- In3GaAlN5 (R3m), biaxially strained by -3% in the (10-10) plane: r²SCAN mean atomic volume 13.2 Å³ per atom